DFT results

We ran DFT-PBEsol on an atomic F adsorbate on the (111)-oriented surface of Rh in Fm-3m (unreconstructed vicinal (332) surface, close-packed B-type steps (triangular microfacet), terrace width 12.3 Å, one F atom per 8.0 Å of step length) (remark: the same calculation in r2SCAN+rVV10 missed its lab check) and found that its step binding energy (most stable step site vs. most stable terrace site, positive if the step is favored) is 0.39 eV, its shift in step-edge energy per unit length for terrace-to-step transfer of fluorine is -49 meV/Å, its log₁₀ of the step/terrace Boltzmann population ratio per site at 25 °C (lowest-energy site of each, dilute limit) is 6.7, its log₁₀ of the step/terrace Boltzmann population ratio per site at 200 °C (lowest-energy site of each, dilute limit) is 4.2 and its log₁₀ of the step/terrace Boltzmann population ratio per site at 400 °C (lowest-energy site of each, dilute limit) is 2.9.

When an atomic Si adsorbate on the (0001)-oriented surface of Ru in P6_3/mmc (close-packed type A step with a fourfold microfacet, unreconstructed (01-19) vicinal slab, step types alternating between A and B, terraces of mean width 10.5 Å, 8.1 Å of step length per Si atom) is calculated with DFT-PBEsol (remark: the same calculation in r2SCAN+rVV10 missed its lab check), the step binding energy (most stable step site vs. most stable terrace site, positive if the step is favored) is 1.21 eV, the shift in step-edge energy per unit length for terrace-to-step transfer of silicon is -150 meV/Å, the log₁₀ of the step/terrace Boltzmann population ratio per site at 25 °C (lowest-energy site of each, dilute limit) is 20.4, the log₁₀ of the step/terrace Boltzmann population ratio per site at 200 °C (lowest-energy site of each, dilute limit) is 12.9 and the log₁₀ of the step/terrace Boltzmann population ratio per site at 400 °C (lowest-energy site of each, dilute limit) is 9.0.

We ran RPBE on rescaled PBEsol geometries on adsorbed atomic H on the (110) surface of W in Im-3m (unreconstructed, with the step along [1-11], on the vicinal (5 4 -1) surface with terraces 11.6 Å wide, one H per 8.2 Å of step) (remark: the same calculation in r2SCAN+rVV10 missed its lab check) and found that its step binding energy (most stable step site vs. most stable terrace site, positive if the step is favored) is 0.26 eV, its shift in step-edge energy per unit length for terrace-to-step transfer of hydrogen is -31 meV/Å, its log₁₀ of the step/terrace Boltzmann population ratio per site at 25 °C (lowest-energy site of each, dilute limit) is 4.4, its log₁₀ of the step/terrace Boltzmann population ratio per site at 200 °C (lowest-energy site of each, dilute limit) is 2.8 and its log₁₀ of the step/terrace Boltzmann population ratio per site at 400 °C (lowest-energy site of each, dilute limit) is 1.9.